First-principles data

Compound, System, Method, Remark, Result
"Hf0.5Zr0.5O2:La,Si (antipolar Pbca, La = 6.25% of cations, Si = 3.12% of cations, compensating V_O = 1.56% of O sites)", "unstressed, disorder represented by a single Zr15Hf14La2SiO63 quasirandom cell", HSE06 on r²SCAN+rVV10 geometries, not checked against measurements, energy relative to the polar Pca21 phase 10.9 meV per formula unit
CH3C(CH)CH3 adsorbed on Ir(111), -, rev-vdW-DF2, "some starts fell apart, so it may be short-lived", net Bader charge on the adsorbate -0.18 e; work function change on adsorption (one adsorbate per 1.03 nm²) -0.65 eV; highest harmonic wavenumber of the adsorbate 2998 cm-1
amorphous In-Ga-Zn oxide (In:Ga:Zn = 1:2:1), "Ga atom (bonded to 4 O; 3.71 Å from the defect) at interstitial H (charge -1; as a hydroxyl; nearest metals In at 2.6 Å, Ga at 2.6 Å, In at 2.6 Å, Ga at 2.9 Å and Ga at 3.3 Å)", r2SCAN meta-GGA, "such values missed their lab check; a learned potential made the glass; metals trap two of the electrons, and in HSE06 such forms are almost never as stable as charge +1; includes a lasting rearrangement of the glass", quadrupole coupling C_Q of ⁷¹Ga -16.5 MHz; field-gradient asymmetry η 0.51
(2×1)-reconstructed Si(100) surface with each dimer atom capped by a single H, "band of the symmetric C-H stretch of CH3 bonded to C (one mode per cell) at the reacting site after the step Si-H* + Hf(NEtMe)4 → Si-NEtMe* + HfH(NEtMe)3, cell area 1.2 nm²", rev-vdW-DF2, not checked against measurements; the product may have lower forms, "infrared intensity (per cell, field normal to the surface) 1.0 km/mol"